Computed values

ferroelectric orthorhombic HfO<sub>2</sub>, (Zr<sub>Hf</sub> + C<sub>O</sub>) complex, charge +1, spin 1/2, on the O site with 4 Hf at a mean 2.18 Å, about C1 symmetry, nucleus: O with 1 C at 1.43 Å, 3 Hf at 2.13 to 2.74 Å and 1 Zr at 2.18 Å, 1.43 Å from the atom with the most spin | r²SCAN on HSE06 geometries (remark: the electron may be partly the host's own; in a test radical the isotropic part was over 25% off the all-electron value) | isotropic ¹⁷O hyperfine coupling a -22.1 MHz | axial ¹⁷O hyperfine coupling b (A∥ = a + 2b) -17.2 MHz
θ-Al<sub>2</sub>O<sub>3</sub>, (H<sub>i</sub> + H<sub>i</sub>) complex, charge +1, spin 1/2, about C1 symmetry, nucleus: O with 3 Al at 1.78 to 1.92 Å, 2.19 Å from the atom with the most spin | HSE06 (remark: this charge is never the stable one) | isotropic ¹⁷O hyperfine coupling a -38.8 MHz | axial ¹⁷O hyperfine coupling b (A∥ = a + 2b) -7.23 MHz | quadrupole coupling eQVzz/h of ¹⁷O 2.96 MHz | field-gradient asymmetry η 0.25 | net spin on the atom (in its Voronoi cell) 0.041 electrons | net s spin on the atom (in its PAW sphere) 0.005 electrons
monoclinic ZrO2 (P21/c), F on O's site next to La on Zr's site, charge +1, spin 1/2, on the O site with 3 Zr at a mean 2.09 Å, about C1 symmetry, nucleus: O with 1 O at 2.10 Å and 4 Zr at 2.22 to 2.47 Å, 2.1 Å from the atom with the most spin | DD-PBE0 on HSE06 geometries (remark: a lower, rearranged state exists) | isotropic ¹⁷O hyperfine coupling a -67.6 MHz | axial ¹⁷O hyperfine coupling b (A∥ = a + 2b) -73.3 MHz | quadrupole coupling eQVzz/h of ¹⁷O -7.17 MHz | net spin on the atom (in its Voronoi cell) 0.455 electrons